## K2Hg2AsSb [P3m1], neutral As-on-Sb antisite, 24-atom cell, from the pure elements
GGA-PBEsol results
defect formation enthalpy ΔH_f: -0.1 eV

## tetragonal ordered Cd0.5Hg0.5Se0.25Te0.75 [P-4m2, tetragonal], Hg-site Ag (Ag_Hg), 1 in 8
r2SCAN-L results
remark: doubtful: it includes the strain energy of another functional's geometry
energy of substitution: 0.4 eV

## tetragonal RuZn4 (110) [I4/m, tetragonal], 17.7 Å film
BLYP results
calculated band gap: 0.0 eV

## Ti2Pd3Ag [P4/mmm], neutral Ti-on-Pd antisite (next to 4 Pd and 8 Ti), 24-atom cell, from the pure elements
GGA-PBEsol results
defect formation enthalpy ΔH_f: 1.5 eV

## monoclinic Cl4LiTl [C2/m, monoclinic], 2D sheet, 1 layer
r2SCAN+D3(BJ) results
E_vac − E_VBM: 8.5 eV

## tetragonal N3YZr2 (001) [I4/mmm, tetragonal], 13.9 Å film
r2SCAN+D3(BJ) results
remark: doubtful
workfunction: 2.2 eV

## Ta3Mo3CN5 [P2]
HSE06 results
mean density of states in a window of roughly ±0.4 eV centred on E_F: 0.251 states/eV per atom
energy of mixing ΔE_mix (reference states: TaMoN2 and TaMoC2, both in space group Pmm2): -77.35 meV/atom

## orthorhombic IrNb8 [Fmmm, orthorhombic]
HSE06 results
remark: doubtful: it includes the strain energy of another functional's geometry
formation energy: -0.2 eV atom⁻¹